compound  space group  system  functional  result
Ga₂Al₂N₃Sb  Cmm2, #35  -  DFT (PBEsol)  near-Fermi-level density of states (DOS, window half-width ≈ 0.2 eV) 0.334 states/eV per atom; Voigt–Reuss–Hill shear modulus 41.01 GPa; modulus of elasticity (Hill average) 110.6 GPa; νH 0.348; polycrystalline longitudinal sound velocity 5.872 km s⁻¹; polycrystalline shear wave velocity 2.833 km s⁻¹
Ta₃W  Fm3̄m, #225  on the lattice of V3W  rSCAN  near-Fermi-level density of states (DOS, window half-width ≈ 0.2 eV) 0.766 states/eV per atom; mean Fermi speed 7.953 10⁵ m/s